First-principles data

sapphire (aluminium oxide), pair made of a Mg atom occupying an Al lattice site and a Zn atom occupying an Al lattice site (Mg_Al–Zn_Al), charge -1, spin 1/2, about C1 symmetry, nucleus: O with 3 Al at 1.83 to 1.96 Å and 1 Zn at 2.12 Å, 2.52 Å from the atom with the most spin
functional: PBEsol on HSE06 geometries
remark: HSE06, which gave the structure, may spread the hole too far
¹⁷O isotropic hyperfine coupling constant: -6.69 MHz
¹⁷O anisotropic hfi parameter (A∥ − a)/2: -14.5 MHz
¹⁷O quadrupolar coupling constant C_Q: 1.47 MHz
site spin magnetisation (Voronoi-cell integration): 0.090 electrons

interstitial H near the interface of amorphous Al2O3 on SnO(001), 5.3 Å into the SnO layer from interface 2, coordination 1 O (q = +1) and 2 Sn (q = -1)
functional: HSE06+D3(BJ)
remark: one site in one model; one charge is only metastable; this method missed its lab check; includes rebonding
ε_vert(0→+1) − E_VBM(SnO): -0.38 eV
Franck-Condon shift in the final state of the 0 → +1 charge transition: 1.21 eV
mass-weighted structural difference between the equilibrium geometries in charge states +1 and 0: 9.8 amu^½ Å